Calculated properties

DFT-r2SCAN gives YRhSi (P-62m) an enthalpy of formation of -1.03 eV/atom.
DFT-r2SCAN gives CaNaC2N (Cm) an enthalpy of formation of -0.43 eV/atom.
r²SCAN+rVV10 predicts that ZrF4 (zirconium fluoride) (I4/mmm) has an enthalpy of formation of -3.95 eV/atom. In the lab, ZrF4 (β, monoclinic, C2/c) shows a formation enthalpy of -456.8 kcal/mol (single crystal, 298.15 K).
DFT-r2SCAN predicts that Rh5MnMg2B2 (P4/mbm) has an enthalpy of formation of -0.59 eV/atom.
DFT-r2SCAN predicts that HfCuGe (I4/mmm) has an enthalpy of formation of -0.55 eV/atom.
DFT-HSE06 predicts that TiB4O8 (I-42m) has an enthalpy of formation of -2.61 eV/atom.
DFT-PBE predicts that brucite-type nickel dihydroxide has an enthalpy of formation of -0.83 eV/atom. Measurements on it find a formation enthalpy of -128.6 kcal/mol, or -1.115 eV/atom (C6 type, 298 K).
DFT-PBE predicts that Gd6PtAu2 (P-62m) has an enthalpy of formation of -0.64 eV/atom.
DFT-r2SCAN predicts that CoVB2 (Amm2) (no spin) has an enthalpy of formation of -0.47 eV/atom.
DFT-r2SCAN gives TcSrGe (P4/nmm) an enthalpy of formation of -0.31 eV/atom.
DFT-r2SCAN predicts that Zr4Hf5C (P-3m1) has an enthalpy of formation of -0.16 eV/atom.
r²SCAN+U predicts that MoNb2TlF6 (R-3m) has an enthalpy of formation of -1.95 eV/atom.